Computed values

r²SCAN with semicore states predicts that an O atom (bonded to 1 In, 1 Ga and 1 Zn at 1.87 to 2.24 Å) in amorphous InGaZnO4 of low density (5.24 g/cm³) (defect-free, quenched sample 5) (remark: such values missed their lab check; a learned potential made the glass) has a quadrupole coupling C_Q of ¹⁷O of 4.75 MHz.